Computed values

formula; space group; theory; remark; formation energy [eV/atom]; experiment
Ta5Pt; Cmmm; DFT (PBEsol); -; -0.2; -
Rb2TeBr3Cl3; Cm; vdW-DF3-opt1; -; -1.4; -
epsilon-Fe2N-type V2C; -; HSE06 hybrid DFT; doubtful: it includes the strain energy of another functional's geometry; -0.6; V2C (phase not stated): formation enthalpy -35.4 kcal/mol (298 K)
Ca2IrRhN2; Pmmm; DFT-LDA; -; -0.8; -
AuPd3In2; Amm2; r2SCAN meta-GGA; -; -0.5; -
Sn3SeTe2; C2/c; r2SCAN meta-GGA; -; -0.3; -
AlPt2Zn2Ga2; R-3m; PET-MAD-S 1.6 (machine-learned potential); -; -0.5; -
Ba2SrS3; Immm; r2SCAN meta-GGA; -; -2.4; -
Ca4Au2AsP; P2/m; PET-MAD-S 1.6+D3(BJ) (machine-learned potential); -; -1.0; -
Hf3ZrC2N2; P-6m2; DFT (PBEsol); -; -1.3; -
smithsonite (ZnCO3); -; PBEsol+D3(BJ); doubtful: it includes the strain energy of another functional's geometry; -1.5; formation enthalpy -810.7 kJ/mol (298 K)
Ni3Co4Ge2; P-3m1; DFT-LDA; doubtful: it includes the strain energy of another functional's geometry; -0.1; -
Pb2SiGe2C; P3m1; MS-PBEl; -; 0.7; -
MoSSe; Cm; r2SCAN+rVV10; -; -0.9; -
Ba3STe2; I4/mmm; SCAN+rVV10; -; -2.1; -
Pt3Au; P4/mmm; rev-vdW-DF2; -; 0.0; -